DFT results

Q: What does vdW-DF3-opt2 give for the (11-20) SnInSc4C2 surface [P-6m2, hexagonal] (d_slab = 5.0 Å) (remark: doubtful)?
A: The electronic density of states near the Fermi level (within about 0.2 eV) is 0.392 states/eV per atom.

Task: estimate the r2SCAN result for Ag incorporated on the Pd sublattice in PdBe12 [I4/mmm, tetragonal] (sublattice concentration 1/4).
Answer: electronic density of states near the Fermi level (within about 0.4 eV) 0.173 states/eV per atom